DFT results

At the DD-RSH-CAM with spin-orbit coupling level, Rb2SeI2Cl4 [No. 87] shows a calculated minimum direct energy gap less the fundamental gap with the dielectric-dependent range-separated hybrid DD-RSH-CAM of 0.23 eV.
According to DD-RSH-CAM with spin-orbit coupling, MgGa2Te4 [No. 111] has a calculated minimum direct energy gap less the fundamental gap with the dielectric-dependent range-separated hybrid DD-RSH-CAM of 0.00 eV.
At the DD-RSH-CAM with spin-orbit coupling level, KSnP [P3m1] shows a calculated minimum direct energy gap less the fundamental gap with the dielectric-dependent range-separated hybrid DD-RSH-CAM of 0.04 eV.
At the DD-RSH-CAM with spin-orbit coupling level, ZnBe(SeCN)4 [P21] shows a calculated minimum direct energy gap less the fundamental gap with the dielectric-dependent range-separated hybrid DD-RSH-CAM of 0.05 eV.
According to DD-RSH-CAM with spin-orbit coupling, RbGeBr3 [R3m] has a calculated minimum direct energy gap less the fundamental gap with the dielectric-dependent range-separated hybrid DD-RSH-CAM of 0.00 eV.
At the DD-RSH-CAM with spin-orbit coupling level, ordered CdGe0.5Si0.5As2 [No. 82] shows a calculated minimum direct energy gap less the fundamental gap with the dielectric-dependent range-separated hybrid DD-RSH-CAM of 0.00 eV.
According to DD-RSH-CAM with spin-orbit coupling, CaSn2N2 [P-3m1] has a calculated minimum direct energy gap less the fundamental gap with the dielectric-dependent range-separated hybrid DD-RSH-CAM of 0.02 eV.
At the DD-RSH-CAM with spin-orbit coupling level, Na3SbS4 [I-43m] shows a calculated minimum direct energy gap less the fundamental gap with the dielectric-dependent range-separated hybrid DD-RSH-CAM of 0.14 eV.
According to DD-RSH-CAM with spin-orbit coupling, Ti(SeO3)2 [No. 205] has a calculated minimum direct energy gap less the fundamental gap with the dielectric-dependent range-separated hybrid DD-RSH-CAM of 0.00 eV.
According to DD-RSH-CAM with spin-orbit coupling, KBeSb [No. 187] has a calculated minimum direct energy gap less the fundamental gap with the dielectric-dependent range-separated hybrid DD-RSH-CAM of 0.51 eV.
According to DD-RSH-CAM with spin-orbit coupling, Ra2LuSbO6 [No. 225] has a calculated minimum direct energy gap less the fundamental gap with the dielectric-dependent range-separated hybrid DD-RSH-CAM of 0.00 eV.
At the DD-RSH-CAM with spin-orbit coupling level, Cs2NaAsBr6 [Fm-3m] shows a calculated minimum direct energy gap less the fundamental gap with the dielectric-dependent range-separated hybrid DD-RSH-CAM of 0.24 eV.
According to DD-RSH-CAM with spin-orbit coupling, TlF [No. 129] has a calculated minimum direct energy gap less the fundamental gap with the dielectric-dependent range-separated hybrid DD-RSH-CAM of 0.31 eV.
According to DD-RSH-CAM with spin-orbit coupling, TlPaOCl4 [C2/m] has a calculated minimum direct energy gap less the fundamental gap with the dielectric-dependent range-separated hybrid DD-RSH-CAM of 0.07 eV.
According to DD-RSH-CAM with spin-orbit coupling, chalcopyrite CdSiAs2 has a calculated minimum direct energy gap less the fundamental gap with the dielectric-dependent range-separated hybrid DD-RSH-CAM of 0.00 eV.
According to DD-RSH-CAM with spin-orbit coupling, ordered Sr1.5Ca1.5PCl3 [No. 199] has a calculated minimum direct energy gap less the fundamental gap with the dielectric-dependent range-separated hybrid DD-RSH-CAM of 0.00 eV.